Calculated properties

Zr4CN2O (Cmmm) by DFT-LDA (remark: doubtful: it includes the strain energy of another functional's geometry) -> formation energy -2.14 eV atom⁻¹